{"compound": "h-boron nitride", "system": "+2% uniaxial strain parallel to [11-20]", "method": "LDA", "energy relative to the unstrained cell [meV/atom]": 9.146, "uniaxial stress, positive in tension [GPa]": 17.00}
{"compound": "Ba₂HfO₆Pb", "space_group": "P4/mmm", "system": "+2.4% axial strain along [001] at fixed cross-section", "method": "PBE", "energy relative to the unstrained cell [meV/atom]": 5.985, "uniaxial stress, positive in tension [GPa]": 4.788}
{"compound": "MgCd2Zn2Te5", "space_group": "Imm2", "system": "-2% biaxial strain in the (001) plane", "method": "PET-OMAD-S (machine-learned potential)", "energy relative to the unstrained cell [meV/atom]": 3.683, "mean in-plane stress, positive in tension [GPa]": -0.959}
{"compound": "FeNi₆Pt", "space_group": "Pmm2", "system": "+1% biaxial strain parallel to (010)", "method": "MACE-MPA-0 (machine-learned potential)", "energy relative to the unstrained cell [meV/atom]": 2.454, "mean in-plane stress, positive in tension [GPa]": 3.349}
{"compound": "Co₅NiTi₄", "space_group": "P4/mmm", "system": "+1.6% uniaxial strain parallel to [100]", "method": "EAM (force field)", "energy relative to the unstrained cell [meV/atom]": 0.278, "uniaxial stress, positive in tension [GPa]": 0.379}
{"compound": "Cu₆Sn₅", "space_group": "C2/c", "system": "+3% biaxial strain parallel to (001)", "method": "MACE-MPA-0 (machine-learned potential)", "energy relative to the unstrained cell [meV/atom]": 10.50, "mean in-plane stress, positive in tension [GPa]": 2.899}
{"compound": "BaGe₃O₉Sr₂", "space_group": "P4/mmm", "system": "+4.5% biaxial strain parallel to (110)", "method": "rigid-ion Morse (force field)", "energy relative to the unstrained cell [meV/atom]": 54.49, "mean in-plane stress, positive in tension [GPa]": 15.68}
{"compound": "C49 zirconium disilicide", "system": "+1% equibiaxial strain in (001), other strain components zero", "method": "SevenNet-l3i5 (machine-learned potential)", "energy relative to the unstrained cell [meV/atom]": 2.781, "mean in-plane stress, positive in tension [GPa]": 2.584}
{"compound": "magnesium germanium nitride (MgGeN₂)", "space_group": "P3m1", "system": "+1% equibiaxial strain in (0001), other strain components zero", "method": "PBE", "energy relative to the unstrained cell [meV/atom]": 2.040, "mean in-plane stress, positive in tension [GPa]": 3.112}
{"compound": "Co₁₀NiPd₅", "space_group": "Pm", "system": "+2% axial strain along [001] at fixed cross-section", "method": "SevenNet-0 (machine-learned potential)", "energy relative to the unstrained cell [meV/atom]": 4.043, "uniaxial stress, positive in tension [GPa]": 5.043}
{"compound": "Cd₂Hg₃MgSe₆", "space_group": "P3m1", "system": "+3% uniaxial strain parallel to [1-100]", "method": "PET-OMat-S (machine-learned potential)", "energy relative to the unstrained cell [meV/atom]": 3.592, "uniaxial stress, positive in tension [GPa]": 1.307}
{"compound": "ordered Ga₀.₂Al₀.₈As", "space_group": "Imm2", "system": "-0.5% uniaxial strain parallel to [001]", "method": "PET-MAD-S 1.6+D3(BJ) (machine-learned potential)", "energy relative to the unstrained cell [meV/atom]": 0.126, "uniaxial stress, positive in tension [GPa]": -0.351}
{"compound": "ordered Mg₀.₂₅Zn₀.₇₅O", "space_group": "Pm", "system": "+0.75% biaxial strain parallel to (010)", "method": "PET-OMAD-S (machine-learned potential)", "energy relative to the unstrained cell [meV/atom]": 0.866, "mean in-plane stress, positive in tension [GPa]": 1.576}
{"compound": "coesite (silicon(IV) oxide)", "system": "+1.5% biaxial strain parallel to (001)", "method": "BKS (force field)", "energy relative to the unstrained cell [meV/atom]": 3.736, "mean in-plane stress, positive in tension [GPa]": 3.479}
{"compound": "BaSrTi2O6", "space_group": "Fm-3m", "system": "+0.5% uniaxial strain along [110]", "method": "PET-OMAD-S (machine-learned potential)", "energy relative to the unstrained cell [meV/atom]": 0.270, "uniaxial stress, positive in tension [GPa]": 1.402}
{"compound": "aluminium nitride (AlN)", "system": "+1.2% biaxial strain parallel to (0001)", "method": "PBEsol", "energy relative to the unstrained cell [meV/atom]": 4.085, "mean in-plane stress, positive in tension [GPa]": 5.143}
{"compound": "Cu₂Sb₂Sr", "space_group": "P4/nmm", "system": "+1% biaxial strain parallel to (001)", "method": "PET-OMAD-S (machine-learned potential)", "energy relative to the unstrained cell [meV/atom]": 1.279, "mean in-plane stress, positive in tension [GPa]": 0.908}
{"compound": "Ti3TaAl8", "space_group": "Imm2", "system": "+1% biaxial strain in the (010) plane", "method": "EAM (force field)", "energy relative to the unstrained cell [meV/atom]": 0.483, "mean in-plane stress, positive in tension [GPa]": 0.470}
{"compound": "Ga2NAs", "space_group": "P3m1", "system": "-2.4% biaxial strain in the (0001) plane", "method": "MACE-MPA-0+D3(BJ) (machine-learned potential)", "energy relative to the unstrained cell [meV/atom]": 7.275, "mean in-plane stress, positive in tension [GPa]": -2.806}
{"compound": "CHf₂N₄Ti₃", "space_group": "R3m", "system": "-2% biaxial strain parallel to (0001)", "method": "MACE-MPA-0 (machine-learned potential)", "energy relative to the unstrained cell [meV/atom]": 14.37, "mean in-plane stress, positive in tension [GPa]": -11.12}
{"compound": "CaCu2O2", "space_group": "I41/amd", "system": "+0.8% uniaxial strain along [110]", "method": "MACE-MPA-0 (machine-learned potential)", "energy relative to the unstrained cell [meV/atom]": 0.161, "uniaxial stress, positive in tension [GPa]": 0.474}
{"compound": "HfGeSi4N8", "space_group": "I-4", "system": "-1.5% biaxial strain in the (001) plane", "method": "PBE", "energy relative to the unstrained cell [meV/atom]": 3.686, "mean in-plane stress, positive in tension [GPa]": -3.630}
{"compound": "Al₂As₃Ga", "space_group": "I-4m2", "system": "+1% uniaxial strain parallel to [001]", "method": "GFN1-xTB (tight binding)", "energy relative to the unstrained cell [meV/atom]": 0.359, "uniaxial stress, positive in tension [GPa]": 0.507}
{"compound": "3R graphite (carbon)", "system": "+2% equibiaxial strain in (0001), other strain components zero", "method": "GFN1-xTB (tight binding)", "energy relative to the unstrained cell [meV/atom]": 30.23, "mean in-plane stress, positive in tension [GPa]": 26.95}
{"compound": "Fe₂HfO₆Sr", "space_group": "R3", "system": "+3% biaxial strain parallel to (0001)", "method": "MACE-MPA-0 (machine-learned potential)", "energy relative to the unstrained cell [meV/atom]": 20.12, "mean in-plane stress, positive in tension [GPa]": 8.660}
{"compound": "ordered Si₀.₅Ge₀.₅", "space_group": "P6₃mc", "system": "-4.5% biaxial strain parallel to (0001)", "method": "Tersoff (force field)", "energy relative to the unstrained cell [meV/atom]": 57.80, "mean in-plane stress, positive in tension [GPa]": -10.10}
{"compound": "Cl₃PY₂", "space_group": "P4/mmm", "system": "-1.5% biaxial strain parallel to (100)", "method": "PBEsol", "energy relative to the unstrained cell [meV/atom]": 6.871, "mean in-plane stress, positive in tension [GPa]": -2.793}
{"compound": "TiSn2S5Se", "space_group": "P3m1", "system": "+0.75% uniaxial strain along [0001]", "method": "MACE-MPA-0+D3(BJ) (machine-learned potential)", "energy relative to the unstrained cell [meV/atom]": 0.126, "uniaxial stress, positive in tension [GPa]": 0.244}
{"compound": "HfO₅W", "space_group": "Pm", "system": "-1% biaxial strain parallel to (001)", "method": "PBE", "energy relative to the unstrained cell [meV/atom]": 2.702, "mean in-plane stress, positive in tension [GPa]": -3.156}
{"compound": "Hf₂NbO₈Zr", "space_group": "P-4m2", "system": "+0.75% uniaxial strain parallel to [110]", "method": "PBE", "energy relative to the unstrained cell [meV/atom]": 0.691, "uniaxial stress, positive in tension [GPa]": 2.857}
{"compound": "ClF₂NTi₂", "space_group": "Pmmm", "system": "-1% uniaxial strain parallel to [010]", "method": "PET-OMAD-S (machine-learned potential)", "energy relative to the unstrained cell [meV/atom]": 1.442, "uniaxial stress, positive in tension [GPa]": -3.451}
{"compound": "titanium(IV) oxide (TiO₂)", "space_group": "P6₄22", "system": "-3% equibiaxial strain in (0001), other strain components zero", "method": "SevenNet-0 (machine-learned potential)", "energy relative to the unstrained cell [meV/atom]": 16.29, "mean in-plane stress, positive in tension [GPa]": -4.497}